DFT results

rVV10 run on TeS₂ in No. 5 (remark: doubtful: it relaxed to a cell whose proportions differ from the given one's by over 8%) finished: cell volume per atom = 27 A^3/atom
PBEsol run on TlLi₂AsBr₆ in No. 148 finished: cell volume per atom = 30 A^3/atom